DFT results

When the gas-phase protolysis MoCl5 + CH3C(O)OH → Mo(CH3C(O)O)Cl4 + HCl is calculated with PW6B95-D3(BJ)//ωB97X-D3(BJ) (ωB97X-V for some structures) (remark: the same calculation in ωB97M-V missed its lab check on transition metals' reaction enthalpies), the enthalpy change from reactants to products at 298 K is -22.2 kJ mol⁻¹.

We ran HSE06 on r²SCAN geometries on Cu interstitial at the perfect screw dislocation in InP (space group F-43m, #216) (Burgers vector 1/2⟨110⟩, line along ⟨110⟩, core structure: glide set, reconstructed with a double period, one defect per 16.7 Å of line) (remark: not checked against measurements) and found that its ground-state charge of the core-segregated defect with EF at the middle of the band gap is 1 e, its thermodynamically stable defect charge state in bulk, midgap Fermi level is 1 e and its Fermi level above the bulk VBM at which the defect at the core changes between charge states +1 and -1 is 1.08 eV.

When a pair made of aluminum-site beryllium and a nitrogen monovacancy in wurtzite AlN (charge +1, spin 1/2, about Cs symmetry, nucleus: Al with 3 N at 1.84 to 1.85 Å, with the most spin, mean of 2 alike) is calculated with PBEsol on HSE06 geometries, the ²⁷Al CQ is 20.6 MHz and the Voronoi spin population of the atom is 0.233 electrons.

When the reaction NH2* + O* → NH* + OH* on Al/Cu-terminated θ-CuAl2(101) is calculated with optB88-vdW//rev-vdW-DF2 (remark: not checked against measurements), the reaction energy for separately adsorbed reactants and products is 0.80 eV.

When the reaction OH* → H* + O* on Si-terminated IrSi(011) (axes b < a < c) precovered with 15.3 Si per nm² (surface cell area 1.57 nm²) is calculated with harmonic transition-state theory on optB88-vdW//rev-vdW-DF2 (remark: the same calculation in rev-vdW-DF2 missed its lab check on clean surfaces' barriers; the surface itself rearranges; the barrier may be too high, as the path starts above the reactants' lowest state; the layer is metastable), the log10 of the reverse rate constant in s⁻¹ at 300 °C, per site at unit coverages is -2.3.

We ran r²SCAN with semicore states on amorphous 2:1:2 indium-gallium-zinc oxide (pristine) (remark: such values missed their lab check; a learned potential made the glass) and found that its mean size of the quadrupole coupling C_Q of ⁶⁷Zn, highest of 7 quenched samples is 24.8 MHz, its 1σ scatter of the mean absolute C_Q = e²qQ/h of ⁶⁷Zn over 7 quenched samples is 1.9 MHz, its gallium-71 mean absolute C_Q (average of 7 quenched samples) is 17.9 MHz, its mean size of the quadrupole coupling C_Q of ⁷¹Ga, lowest of 7 quenched samples is 16.8 MHz, its gallium-71 mean absolute C_Q (max of 7 quenched samples) is 20.2 MHz and its 1σ spread of the average magnitude of the ⁷¹Ga nuclear quadrupole coupling constant (C_Q) over 7 quenched structures is 1.2 MHz.

We ran HSE06 ΔSCF on r²SCAN+rVV10 geometries on a Si atom (bonded to H and 3 N) of intact adsorbed SiH(NMe2)3 on pristine GaAs (110) facet (0.74 nm⁻² coverage) (remark: its lab check passed, but had no case like this) and found that its Si 2p3/2 core ionization energy (relative to the vacuum level of the surface with no adsorbate, calibrated using one experimental peak) is 106.78 eV.

We ran PBEsol ΔSCF on r²SCAN geometries on a Zr atom (bonded to 6 O at 2.04 to 2.26 Å and 1 F at 2.21 Å; bonded to the added F; 3.4 Å into the monoclinic ZrO2(010) from the electrode's outer plane) at interstitial F (2.1 Å into the monoclinic ZrO2(010) from the electrode's outer plane) in a stack of metal-insulator-metal stack of monoclinic (010) ZrO2 with (001) TiN electrodes and an additional oxygen dose of 5.5 × 10¹⁴ atoms/cm² (remark: atoms' shifts narrowly missed their lab check; one small model of the interface; includes a wider rearrangement of the stack; without the defect, a final state screened by an electron from the metal, up to 1 eV under the poorly screened one; a final state screened by an electron from the metal, up to 1 eV under the poorly screened one) and found that its defect-induced shift in the Zr 3d binding energy of the same atom is 0.27 eV, its initial-state part of the defect-induced Zr 3d BE shift (same atom, with vs. without the defect) is 0.27 eV and its final-state (screening) contribution to the Zr 3d binding energy shift relative to the same atom in the defect-free structure is 0.00 eV.